Calculated properties

| Crystal | Space group | System | Functional | off-diagonal share of the lattice thermal conductivity at 300 K in an MLIP-based BTE calculation [%] | MLIP-BTE ratio of four-phonon to total scattering for heat-conducting modes at T = 300 K [%] | Thermal-conductivity-weighted median phonon mean free path at 300 K from the BTE with a machine-learning interatomic potential [nm] | Phonon thermal conductivity along a at 300 K from the BTE with MLIP force constants [W/mK] | Lattice thermal conductivity along the b axis at 300 K from the Boltzmann transport equation with a machine-learning potential [W/mK] | Phonon thermal conductivity along the c axis at 300 K from the BTE with an ML potential [W/mK] |
|---|---|---|---|---|---|---|---|---|---|
| ZnInAl2As3Se | Cm | temperature: 300 | Boltzmann equation in PET-MAD, on a structure that the potential relaxed and DFT didn't | 0.54 | 9.7 | 152.3 | 12.20 | 13.27 | 11.44 |